| Compound | Case | Theory | Remark | Result |
|---|---|---|---|---|
| am-InGaZnO₄ | O atom (bonded to 1 In, 1 Ga and 1 Zn; 2.54 Å from the defect) at an O vacancy holding one H (charge +1; as H on metal; the missing O was bonded to 1 In and 2 Zn; nearest metals Zn at 2.0 Å, In at 2.1 Å, Zn at 2.3 Å, Ga at 2.8 Å and Ga at 3.0 Å) | r2SCAN meta-GGA | not checked against measurements; a learned potential made the glass; without the cell's charged background, about 0.2 eV higher per unit of positive charge; with the core hole its sign may differ | initial-state O 1s binding-energy shift (relative to its element's mean in the defect-free film) 0.34 eV; initial-state O 1s binding-energy shift (relative to the same atom without the defect) 0.37 eV |
| non-crystalline In–Ga–Zn oxide with [In]:[Ga]:[Zn] = 2:1:1 | O atom (bonded to 2 In and 2 Zn; to 1 In and 3 Zn without the defect; 3.58 Å from the defect) at interstitial H (charge -1; as a hydroxyl; nearest metals Ga at 2.4 Å, In at 2.7 Å, In at 2.9 Å, Zn at 2.9 Å and In at 3.1 Å) | r2SCAN meta-GGA | not checked against measurements; a learned potential made the glass; the structure isn't a minimum in HSE06; it may ionize in a larger cell; metals trap two of the electrons, and in HSE06 such forms are almost never as stable as charge +1; includes a lasting rearrangement of the glass; without the cell's charged background, about 0.2 eV higher per unit of positive charge; with the core hole its sign may differ | initial-state O 1s binding-energy shift (relative to its element's mean in the defect-free film) -0.47 eV; initial-state O 1s binding-energy shift (relative to the same atom without the defect) -0.97 eV |
| non-crystalline In–Ga–Zn oxide with [In]:[Ga]:[Zn] = 5:1:3 | O vacancy holding two H (charge +2) | r2SCAN meta-GGA | not checked against measurements; a learned potential made the glass; without the cell's charged background, about 0.2 eV higher per unit of positive charge; with the core hole its sign may differ; some sites include a lasting rearrangement of the glass | initial-state O 1s binding-energy shift (averaged over the O other than a hydroxyl's within 4 Å of the defect, relative to the same atoms without it, mean over 4 sites) 0.14 eV; initial-state O 1s binding-energy shift (averaged over the O other than a hydroxyl's within 4 Å of the defect, relative to the same atoms without it, lowest of 4 sites) 0.08 eV; initial-state O 1s binding-energy shift (averaged over the O other than a hydroxyl's within 4 Å of the defect, relative to the same atoms without it, highest of 4 sites) 0.22 eV |
| non-crystalline In–Ga–Zn oxide with [In]:[Ga]:[Zn] = 1:4:1 | O atom (of a hydroxyl; neighbours Ga at 2.01 Å (which has 5 O), Ga at 2.12 Å (6 O), In at 2.26 Å (5 O); H at 0.989 Å; 0.99 Å from the defect) at interstitial H (charge +1; as a hydroxyl; nearest metals Ga at 2.4 Å, Ga at 2.5 Å, Ga at 2.6 Å, Ga at 2.6 Å and In at 2.7 Å) | r2SCAN meta-GGA | not checked against measurements; a learned potential made the glass; without the cell's charged background, about 0.2 eV higher per unit of positive charge; with the core hole its sign may differ | initial-state O 1s binding-energy shift (relative to its element's mean in the defect-free film) 1.14 eV; initial-state O 1s binding-energy shift (relative to the same atom without the defect) 1.50 eV |
| am-Ga₂O₃ | O atom (bonded to 4 Ga; 3.69 Å from the defect) at an O vacancy holding two H (charge +2; as one H on metal and a hydroxyl; the missing O was bonded to 3 Ga; nearest metals Ga at 1.8 Å, Ga at 1.8 Å, Ga at 2.6 Å, Ga at 3.1 Å and Ga at 3.5 Å) | r2SCAN meta-GGA | not checked against measurements; a learned potential made the glass; without the cell's charged background, about 0.2 eV higher per unit of positive charge; with the core hole its sign may differ | initial-state O 1s binding-energy shift (relative to its element's mean in the defect-free film) 0.55 eV; initial-state O 1s binding-energy shift (relative to the same atom without the defect) 0.35 eV |
| a-Ga-Zn-O (cation ratio Ga:Zn = 5:1) | O atom (bonded to 2 Ga; to 3 Ga without the defect; 1.85 Å from the defect) at an O vacancy (charge +2; the missing O was bonded to 4 Ga; nearest metals Ga at 1.9 Å, Ga at 2.1 Å, Ga at 2.2 Å, Ga at 2.4 Å and Ga at 3.6 Å) | r2SCAN meta-GGA | not checked against measurements; a learned potential made the glass; without the cell's charged background, about 0.2 eV higher per unit of positive charge; with the core hole its sign may differ | initial-state O 1s binding-energy shift (relative to its element's mean in the defect-free film) -0.48 eV; initial-state O 1s binding-energy shift (relative to the same atom without the defect) -0.27 eV |
| non-crystalline In–Ga–Zn oxide with [In]:[Ga]:[Zn] = 1:1:2 | O atom (neighbours Ga at 1.86 Å (which has 4 O), Zn at 2.09 Å (3 O), In at 2.12 Å (6 O), Zn at 2.13 Å (4 O); 3.5 Å from the defect) at an O vacancy (charge 0; the missing O was bonded to 3 In and 1 Zn; nearest metals In at 1.8 Å, Zn at 1.8 Å, In at 2.2 Å, In at 2.9 Å and Zn at 3.7 Å) | r2SCAN meta-GGA | not checked against measurements; a learned potential made the glass; with the core hole its sign may differ | initial-state O 1s binding-energy shift (relative to its element's mean in the defect-free film) 0.16 eV; initial-state O 1s binding-energy shift (relative to the same atom without the defect) -0.47 eV |
| a-In-Ga-O (cation ratio In:Ga = 1:1) | O atom (neighbours Ga at 1.84 Å (which has 4 O), Ga at 1.85 Å (4 O), In at 2.39 Å (4 O); 3.16 Å from the defect) at an O vacancy holding one H (charge -1; as H on metal; the missing O was bonded to 3 In; nearest metals In at 1.6 Å, In at 2.1 Å, Ga at 3.1 Å, In at 3.5 Å and In at 3.6 Å) | r2SCAN meta-GGA | not checked against measurements; a learned potential made the glass; it may ionize in a larger cell; metals trap two of the electrons, and in HSE06 such forms are almost never as stable as charge +1; without the cell's charged background, about 0.2 eV higher per unit of positive charge; with the core hole its sign may differ | initial-state O 1s binding-energy shift (relative to its element's mean in the defect-free film) 0.02 eV; initial-state O 1s binding-energy shift (relative to the same atom without the defect) -0.52 eV |
| am-In₂O₃ | O atom (bonded to 4 In; 3.57 Å from the defect) at an O vacancy holding one H (charge +1; as H on metal; the missing O was bonded to 4 In; nearest metals In at 2.2 Å, In at 2.2 Å, In at 2.4 Å, In at 2.6 Å and In at 3.6 Å) | r2SCAN meta-GGA | not checked against measurements; a learned potential made the glass; includes a lasting rearrangement of the glass; without the cell's charged background, about 0.2 eV higher per unit of positive charge; with the core hole its sign may differ | initial-state O 1s binding-energy shift (relative to its element's mean in the defect-free film) 0.31 eV; initial-state O 1s binding-energy shift (relative to the same atom without the defect) 0.02 eV |
| a-In-Zn-O (cation ratio In:Zn = 1:3) | O atom (bonded to 1 In and 3 Zn; 3.63 Å from the defect) at an O vacancy (charge +2; the missing O was bonded to 1 In and 4 Zn; nearest metals Zn at 2.0 Å, Zn at 2.0 Å, In at 2.3 Å, Zn at 2.8 Å and Zn at 2.9 Å) | r2SCAN meta-GGA | not checked against measurements; a learned potential made the glass; without the cell's charged background, about 0.2 eV higher per unit of positive charge; with the core hole its sign may differ | initial-state O 1s binding-energy shift (relative to its element's mean in the defect-free film) -0.16 eV; initial-state O 1s binding-energy shift (relative to the same atom without the defect) -0.09 eV |
| amorphous In-Ga-Zn oxide (In:Ga:Zn = 1:3:6) | O atom (neighbours Ga at 1.84 Å (which has 4 O), Zn at 1.94 Å (5 O), Zn at 2.31 Å (5 O), In at 2.34 Å (6 O)), defect-free, quenched sample 1 | r2SCAN meta-GGA | not checked against measurements; a learned potential made the glass | initial-state O 1s binding-energy shift (relative to its element's mean in the defect-free film) 0.01 eV |
| a-In-Zn-O (cation ratio In:Zn = 1:1) | O atom (bonded to 1 In and 3 Zn; 3.02 Å from the defect) at an O vacancy (charge 0; the missing O was bonded to 3 In and 1 Zn; nearest metals Zn at 1.8 Å, In at 2.0 Å, In at 2.5 Å, In at 2.7 Å and Zn at 2.8 Å) | r2SCAN meta-GGA | not checked against measurements; a learned potential made the glass; with the core hole its sign may differ | initial-state O 1s binding-energy shift (relative to its element's mean in the defect-free film) 0.38 eV; initial-state O 1s binding-energy shift (relative to the same atom without the defect) 0.14 eV |